First-principles data

the study of adsorption in HSE06+D4 (starting from r2SCAN's structures) gives the (11-1) surface of NiTeO4 (space group P21/c) a NH3 adsorption energy (HSE06+D4) of -2.01 eV.
the study of adsorption in HSE06+D4 (starting from r2SCAN's structures) predicts that the (11-20) surface of CuPt-ordered GaAlAs2 (space group R3m) (slab: large) has a NH3 adsorption energy (HSE06+D4) of -1.76 eV.